Simulation summary

formula & space group & system & theory & remark & cell spin magnetic moment [μ_B] & highest spin magnetic moment among all atomic sites [μ_B] \\
\hline
CdZnTe2 & P-4m2 & Mn substituting for Zn, 1 in 8 & AM05 & - & 4.998 & 4.212 \\
H2MnOCl2 & Pnma & P substituting for O, 25% P & HLE17 & doubtful: the cell's symmetry or starting geometry may have kept it from a lower structure & 20.99 & 4.639 \\